First-principles data

HSE predicts that a nanosheet of ScTeCl has a conduction band minimum below the vacuum level of 4.6 eV.